Simulation summary

Compound	Space group	Case	Theory	Result
beta-copper tetraborate	-	(010) slab, O termination above 2 B (out of B2O4), Cu, 4 O (out of B2O4) and 2 O, from the bulk band edges	r2SCAN meta-GGA	conduction band minimum below the vacuum level 4.65 eV
ThRu4P12	Im-3, no. 204	(211) slab, P termination above ThRu (out of ThRu2) and P	r2SCAN meta-GGA	vacuum work function 4.45 eV
Bi2AsS2	C2/m, no. 12	F on the S site (FS), Wyck. 4i, x/a = 0.33, y/b = 0, z/c = 0.42	HSE06 hybrid DFT	(+1/0) charge transition level above the VBM 0.68 eV; (+1/0) charge transition level below the CBM 0.00 eV
MgSi2B12	Pnma, no. 62	P on the Si site (PSi), 4c site (0.42, 0.25, 0.1)	HSE06 hybrid DFT	(+1/0) charge transition level above the VBM 2.55 eV; (+1/0) charge transition level below the CBM 0.09 eV